First-principles data

[r²SCAN] Cu₂SiTe₃ [Cmc2₁], temperature: 300: r2SCAN Boltzmann-transport lattice thermal conductivity κl along the best-conducting direction at 300 K = 6.99 W/m·K, Tr(κL)/3 of the isotopically pure material at 300 K (BTE, r2SCAN functional) = 6.90 W/m·K, Γ_4ph/Γ_total of heat-carrying phonons at 300 K (r2SCAN, BTE) = 14.4 %, phonon mean free path at which the normalized cumulative κL reaches 0.5 (BTE with r2SCAN, T = 300 K) = 117.7 nm, BTE-calculated LTC along the a axis at 300 K using r2SCAN = 6.85 W/m·K, b-axis κl at T = 300 K obtained by solving the BTE with the r²SCAN functional = 6.43 W/m·K
[r2SCAN+rVV10] SnGeTe₂ [R3m], temperature: 300: r2SCAN Boltzmann-transport lattice thermal conductivity κl along the best-conducting direction at 300 K = 1.96 W/m·K, Tr(κL)/3 of the isotopically pure material at 300 K (BTE, r2SCAN functional) = 1.79 W/m·K, Γ_4ph/Γ_total of heat-carrying phonons at 300 K (r2SCAN, BTE) = 17.0 %, phonon mean free path at which the normalized cumulative κL reaches 0.5 (BTE with r2SCAN, T = 300 K) = 7.1 nm, BTE-calculated LTC along the a axis at 300 K using r2SCAN = 1.96 W/m·K, b-axis κl at T = 300 K obtained by solving the BTE with the r²SCAN functional = 1.96 W/m·K